DFT results

When rhombohedral magnesium platinum scandium oxide (MgPtSc2O6) (R-3) is calculated with r²SCAN+SOC, the SOC-induced valence-band spin splitting is 0.00 meV, the valence-band spin-splitting constant is 0.00 eV Å, the CB spin splitting is 0.00 meV and the spin-splitting strength α in the conduction band is 0.00 eV Å. When monoclinic BaTe3O8 (C2/c) is calculated with r²SCAN+SOC, the SOC-induced valence-band spin splitting is 0.00 meV, the valence-band spin-splitting constant is 0.00 eV Å, the CB spin splitting is 0.00 meV and the spin-splitting strength α in the conduction band is 0.00 eV Å. We ran r²SCAN+SOC on zinc silicate-I and found that its SOC-induced valence-band spin splitting is 0.00 meV, its valence-band spin-splitting constant is 0.00 eV Å, its CB spin splitting is 0.00 meV and its spin-splitting strength α in the conduction band is 0.00 eV Å. We ran r²SCAN+SOC on orthorhombic Rb2BiWO4(PO4) (Ibca) and found that its SOC-induced valence-band spin splitting is 0.00 meV, its valence-band spin-splitting constant is 0.00 eV Å, its CB spin splitting is 0.00 meV and its spin-splitting strength α in the conduction band is 0.00 eV Å. We ran r²SCAN+SOC on hexagonal ordered Ba0.5Ca0.5As (P-62m) and found that its SOC-induced valence-band spin splitting is 0.00 meV, its valence-band spin-splitting constant is 0.06 eV Å and its CB spin splitting is 0.00 meV. When monoclinic Tl(HF)2(AsF6)F2 (P21/c) is calculated with r²SCAN+SOC, the SOC-induced valence-band spin splitting is 0.00 meV, the valence-band spin-splitting constant is 0.00 eV Å, the CB spin splitting is 0.00 meV and the spin-splitting strength α in the conduction band is 0.00 eV Å. We ran r²SCAN+SOC on Sb2(HPO3)3 (P-1) and found that its SOC-induced valence-band spin splitting is 0.00 meV, its valence-band spin-splitting constant is 0.00 eV Å, its CB spin splitting is 0.00 meV and its spin-splitting strength α in the conduction band is 0.00 eV Å. When monoclinic sodium protactinium bromide (NaPaBr6) (C2/m) is calculated with r²SCAN+SOC, the SOC-induced valence-band spin splitting is 0.00 meV, the valence-band spin-splitting constant is 0.00 eV Å, the CB spin splitting is 0.00 meV and the spin-splitting strength α in the conduction band is 0.00 eV Å. We ran r²SCAN+SOC on orthorhombic rubidium lanthanum zinc selenide (RbLaZnSe3) (Cmcm) and found that its SOC-induced valence-band spin splitting is 0.00 meV, its valence-band spin-splitting constant is 0.00 eV Å, its CB spin splitting is 0.00 meV and its spin-splitting strength α in the conduction band is 0.00 eV Å. We ran r²SCAN+SOC on monoclinic C2H2F3KO4S (P21/c) and found that its SOC-induced valence-band spin splitting is 0.00 meV, its valence-band spin-splitting constant is 0.00 eV Å, its CB spin splitting is 0.00 meV and its spin-splitting strength α in the conduction band is 0.00 eV Å. We ran r²SCAN+SOC on rhombohedral HfV(PO4)3 (R3c) and found that its SOC-induced valence-band spin splitting is 0.00 meV and its CB spin splitting is 0.00 meV. When orthorhombic rubidium gold bromide (Rb3AuBr6) (Immm) is calculated with r²SCAN+SOC, the SOC-induced valence-band spin splitting is 0.00 meV, the valence-band spin-splitting constant is 0.00 eV Å, the CB spin splitting is 0.00 meV and the spin-splitting strength α in the conduction band is 0.00 eV Å. We ran r²SCAN+SOC on cubic potassium titanium phosphide (K8TiP4) (Fd-3m) and found that its SOC-induced valence-band spin splitting is 0.00 meV, its valence-band spin-splitting constant is 0.00 eV Å, its CB spin splitting is 0.00 meV and its spin-splitting strength α in the conduction band is 0.00 eV Å. We ran r²SCAN+SOC on orthorhombic TiSi2O6 (Pbca) and found that its SOC-induced valence-band spin splitting is 0.00 meV, its valence-band spin-splitting constant is 0.00 eV Å, its CB spin splitting is 0.00 meV and its spin-splitting strength α in the conduction band is 0.00 eV Å. We ran r²SCAN+SOC on K3AsSe4 (Pnma) and found that its SOC-induced valence-band spin splitting is 0.00 meV, its valence-band spin-splitting constant is 0.00 eV Å, its CB spin splitting is 0.00 meV and its spin-splitting strength α in the conduction band is 0.00 eV Å. When monoclinic CeTeO5 (C2/c) is calculated with r²SCAN+SOC, the SOC-induced valence-band spin splitting is 0.00 meV, the valence-band spin-splitting constant is 0.00 eV Å, the CB spin splitting is 0.00 meV and the spin-splitting strength α in the conduction band is 0.00 eV Å. When trigonal SnB2O3F2 (P31m) is calculated with r²SCAN+SOC, the SOC-induced valence-band spin splitting is 0.00 meV and the CB spin splitting is 0.00 meV. When orthorhombic potassium silver bromide (KAg2Br3) (Pmmn) is calculated with r²SCAN+SOC, the SOC-induced valence-band spin splitting is 0.00 meV, the valence-band spin-splitting constant is 0.00 eV Å, the CB spin splitting is 0.00 meV and the spin-splitting strength α in the conduction band is 0.00 eV Å. We ran r²SCAN+SOC on orthorhombic sodium barium molybdenum oxide (Na2Ba4Mo2O11) (Amm2) and found that its SOC-induced valence-band spin splitting is 0.00 meV, its valence-band spin-splitting constant is 0.05 eV Å, its CB spin splitting is 5 meV and its spin-splitting strength α in the conduction band is 0.08 eV Å. We ran r²SCAN+SOC on triclinic C7H5N3O6 (P-1) and found that its SOC-induced valence-band spin splitting is 0.00 meV, its valence-band spin-splitting constant is 0.00 eV Å, its CB spin splitting is 0.00 meV and its spin-splitting strength α in the conduction band is 0.00 eV Å. We ran r²SCAN+SOC on monoclinic zinc tantalum oxide (Zn2Ta2O7) (C2/c) and found that its SOC-induced valence-band spin splitting is 0.00 meV, its valence-band spin-splitting constant is 0.00 eV Å, its CB spin splitting is 0.00 meV and its spin-splitting strength α in the conduction band is 0.00 eV Å. We ran r²SCAN+SOC on CsGeB3O7 (Pna21) and found that its SOC-induced valence-band spin splitting is 0.00 meV and its CB spin splitting is 0.00 meV. When Ba2Sb2Se5 (P21) is calculated with r²SCAN+SOC, the SOC-induced valence-band spin splitting is 33 meV, the valence-band spin-splitting constant is 0.29 eV Å and the CB spin splitting is 1 meV. We ran r²SCAN+SOC on rhombohedral thallium strontium calcium chloride (Tl2SrCaCl6) (R3) and found that its SOC-induced valence-band spin splitting is 0.00 meV, its CB spin splitting is 69 meV and its spin-splitting strength α in the conduction band is 0.40 eV Å. When orthorhombic C15H15ClCuN3 (Cmc21) is calculated with r²SCAN+SOC, the SOC-induced valence-band spin splitting is 10 meV and the CB spin splitting is 0.00 meV. When monoclinic potassium cadmium zirconium selenide (K2CdZrSe4) (P2/m) is calculated with r²SCAN+SOC, the SOC-induced valence-band spin splitting is 0.00 meV, the valence-band spin-splitting constant is 0.00 eV Å, the CB spin splitting is 0.00 meV and the spin-splitting strength α in the conduction band is 0.00 eV Å. We ran r²SCAN+SOC on monoclinic FrGaHP3O10 (C2) and found that its SOC-induced valence-band spin splitting is 14 meV, its valence-band spin-splitting constant is 0.05 eV Å and its CB spin splitting is 0.00 meV. When tetragonal lithium gallium iodide (LiGa3I4) (I4/mmm) is calculated with r²SCAN+SOC, the SOC-induced valence-band spin splitting is 0.00 meV, the valence-band spin-splitting constant is 0.00 eV Å, the CB spin splitting is 0.00 meV and the spin-splitting strength α in the conduction band is 0.00 eV Å. When rhombohedral PbBi2Po2S2 (R-3m) is calculated with r²SCAN+SOC, the SOC-induced valence-band spin splitting is 0.00 meV, the valence-band spin-splitting constant is 0.00 eV Å, the CB spin splitting is 0.00 meV and the spin-splitting strength α in the conduction band is 0.00 eV Å. We ran r²SCAN+SOC on NaLaSe2 (R-3m) and found that its SOC-induced valence-band spin splitting is 0.00 meV, its valence-band spin-splitting constant is 0.00 eV Å, its CB spin splitting is 0.00 meV and its spin-splitting strength α in the conduction band is 0.00 eV Å. We ran r²SCAN+SOC on monoclinic actinium cobalt nitride (AcCoN3) (C2/m) and found that its SOC-induced valence-band spin splitting is 0.00 meV, its valence-band spin-splitting constant is 0.00 eV Å, its CB spin splitting is 0.00 meV and its spin-splitting strength α in the conduction band is 0.00 eV Å. When rhombohedral potassium bismuth tin oxide (K3Bi3SnO8) (R-3m) is calculated with r²SCAN+SOC, the SOC-induced valence-band spin splitting is 0.00 meV, the valence-band spin-splitting constant is 0.00 eV Å, the CB spin splitting is 0.00 meV and the spin-splitting strength α in the conduction band is 0.00 eV Å.